Compound  Case  Functional  Remark  Result
amorphous TiO2 with 4.1 OH per 100 Å² of surface  (1,3-cyclohexadiene)(p-cymene)ruthenium adsorbed, lateral cell area: 1.46 nm²  r²SCAN+rVV10  one patch of a glass that a learned potential made  change in surface dipole moment per simulation cell upon adsorption (positive when its positive end faces outward) 0.29 e Å; ZPE correction to the adsorption energy 0.04 eV; harmonic entropy change of adsorption, ΔS_ads(250 °C, 1 bar) -205 J/(mol K)
the aqueous cleavage of the Ga-N bond of Ga(OH)2(H2O)-NHGa(OH)2(H2O) (a cluster model of GaN) by HF with H3O⁺  3 further explicit waters, etchant at 1 mol/L, its parts already together, a path on which the metal first binds the new group  ωB97M-V/SMD//B3LYP-D4  this method missed its lab check; includes the metal's uptake of water; the metal may hold too few waters; forms with a further bridge, which can be much lower, were left out  relative Gibbs energy of the pre-reactive complex (25 °C, separated reactants as zero) -35.3 kJ/mol; Gibbs free energy of the first transition state (Ga-F bond formation) relative to the separated reactants at 25 °C -11.1 kJ/mol; G(intermediate) − G(separated reactants) at 25 °C (bond intact, new non-aqua ligand on the metal) -63.4 kJ/mol; Gibbs free energy of TS2 (Ga–N bond cleavage) relative to the separated reactants at 25 °C 13.9 kJ/mol; ΔG of the product complex vs. separated reactants (25 °C) -74.3 kJ/mol
gaseous Ru(CO)4(PH3)⁺  doublet, cation of: tetracarbonyl(phosphine)ruthenium  ωB97X-D3(BJ)  -  distance from the ruthenium centre to a ligand carbon atom 1.982 angstrom; Ru–P interatomic distance 2.334 angstrom; θ_min(C–Ru–C) 90 degrees; θ_max(C–Ru–C) 171 degrees; minimum bond angle θ(C–Ru–P) 94 degrees; maximum C-Ru-P angle 95 degrees
SiH2(NHtBu)2 adsorbed on Si(100)-(2×1), with one H on each dimer atom  adsorbed as the whole molecule, 0.42 per square nanometre  rev-vdW-DF2//r²SCAN+rVV10  not checked against measurements  binding energy to the surface (negative if bound) -0.51 eV
TiN(100) (clean surface)  MoO2Cl2 adsorbed on a full inhibitor layer of acetylacetone (enol) (bound by Hacac → C5H7O2* + ½ H2; 3.4 per nm²), less one molecule per cell,, 1.78 nm² periodic slab, gas held at 10 Pa  transition-state theory on optB88-vdW//r²SCAN+rVV10  not checked against measurements; it binds more strongly between the inhibitors; the adsorbed precursor is ionized, so this holds only at about one per cell; with estimated vibrations  log10(θ) at adsorption-desorption equilibrium for the intact molecule, 400 °C, reactions ignored -5.3
gas-phase dissociative electron attachment e⁻ + ZnEt(NMe2) → ZnEt⁻ + NMe2  -  PBE0-D3(BJ)//ωB97X-D3(BJ)  not checked against measurements  minimum energy thermochemically required for the reaction at 0 K 2.04 eV
the reaction CHC(CH)NCH* → CHCCH* + HCN* on Si-terminated CoSi2(111)  -  rev-vdW-DF2  -  length of the breaking N-C bond in the transition state 2.15 angstrom; magnitude of the TS imaginary frequency with the slab atoms held fixed 263 1/cm; q_ads(TS), net Bader charge -2.84 e; ZPVE correction to the forward barrier height -0.10 eV
Hdmap adsorbed on Al/Ni-terminated NiAl(110)  Hdmap: 1-dimethylamino-2-propanol  optB88-vdW//rev-vdW-DF2  the same calculation in rev-vdW-DF2 missed its lab check  ΔE_ads (negative for stable adsorption) -1.22 eV; reaction energy of formation from gaseous CH4, H2O, NH3 and H2 3.27 eV
substrate-free Hf0.5Zr0.5O2 film with a thickness of 12 cation layers, cut parallel to the (011) plane of the polar Pca21 crystal  polar axis: c, ordering: alternate Hf and Zr planes, cell area: 37 Å², adsorbed per face: 3 H2O/cell, positive-to-negative face transfer: 1 H⁺/cell  r²SCAN+rVV10  not checked against measurements  relative change in interlayer spacing from the bulk value for cation layers 1 and 2 (layer 1 at the positive face of the polarisation) -7.2 %; relative change in interlayer spacing from the bulk value for cation layers 2 and 3 (layer 1 at the positive face of the polarisation) 3.1 %; relative change in interlayer spacing from the bulk value for cation layers 3 and 4 (layer 1 at the positive face of the polarisation) -1.0 %; relative change in interlayer spacing from the bulk value for cation layers 4 and 5 (layer 1 at the positive face of the polarisation) 0.4 %; relative change in interlayer spacing from the bulk value for cation layers 5 and 6 (layer 1 at the positive face of the polarisation) -0.3 %; relative change in interlayer spacing from the bulk value for cation layers 6 and 7 (layer 1 at the positive face of the polarisation) 0.1 %
ligand dissociation step Al(N(CH3)2)Cl_ads → AlCl_ads + N(CH3)2_ads on the Al-terminated Al3Ta(110) slab  -  RPBE//rev-vdW-DF2  this method puts whole depositions too far uphill  reaction energy for separately adsorbed reactants and products 0.60 eV
layered hexagonal phase of Al0.75Sc0.25N with a lutetium cation fraction of 2.08%, constrained to stay flat  relaxed lattice parameters and positions (zero stress), one Al35Sc12LuN48 SQS, no configurational averaging  DFT-PBEsol  not checked against measurements  total energy relative to the wurtzite structure 75.8 meV per formula unit
glassy Ga2O3  O atom (bonded to 4 Ga at 1.85 to 2.10 Å), defect-free quenched configuration #4  r²SCAN with semicore states  such values missed their lab check; a learned potential made the glass  ¹⁷O quadrupolar coupling constant C_Q 2.84 MHz
technetium–cesium neutral-atom pair in isolation  energetically lowest electronic state obtained  scalar-relativistic r²SCAN  -  energy spacing of the two most stable electronic configurations identified at an interatomic distance of 0.5 Å 0.23 eV; energy spacing of the two most stable electronic configurations identified at an interatomic distance of 0.6 Å 0.37 eV; energy spacing of the two most stable electronic configurations identified at an interatomic distance of 0.7 Å 0.42 eV; energy spacing of the two most stable electronic configurations identified at an interatomic distance of 1.2 Å 0.06 eV; energy spacing of the two most stable electronic configurations identified at an interatomic distance of 1.3 Å 0.82 eV; energy spacing of the two most stable electronic configurations identified at an interatomic distance of 1.4 Å 0.20 eV
an isolated pair of neutral Cl and Ti atoms  lowest electronic state found, spin-unrestricted  scalar-relativistic r²SCAN  spin-contaminated, so the true ground state's may differ  twice the total spin projection (2S_z) at 0.45 Å 1; twice the total spin projection (2S_z) at 0.7 Å 1
reaction Ru(dmpd)* → Ru* + dmpd* on Ru(10-15)  dmpd: 2,4-dimethylpentadienyl  optB88-vdW//rev-vdW-DF2  the same calculation in rev-vdW-DF2 missed its lab check; an earlier saddle may be higher  energy barrier for the surface reaction from the adsorbed initial state 0.25 eV
non-polar orthorhombic (Pbcn) HfO2 with Sn on 3.12% of the cation sites and uncompensated vacancies on 1.56% of the O sites  relaxed lattice parameters and positions (zero stress), one Hf31SnO63 SQS, no configurational averaging  DFT-r2SCAN  not checked against measurements  pseudocubic short-axis length 4.905 angstrom; intermediate pseudocubic lattice constant 5.221 angstrom; length of the longest pseudocubic cell edge 5.734 angstrom